DFT results

rhombohedral In2Al2PSb3 (R3m, no. 160)
functional: HSE06
computed bandgap: 0.00 eV